First-principles data

Crystal & Symmetry & Functional & Electron effective mass for density of states calculations [m₀] & Electron effective density of states (Nc) at 300 K [cm⁻³] & Energy separation to the next conduction band [eV] & Hole effective mass m$_h$* [m₀] & m$_{dh}$* [m₀] & Effective density of states for holes at T = 300 K [cm⁻³] \\
\hline
monoclinic CeCs$_3$F$_7$ & #8 & r2SCAN meta-GGA & 43 & 7e+21 & 0.11 & 45 & 28 & 3.8e+21 \\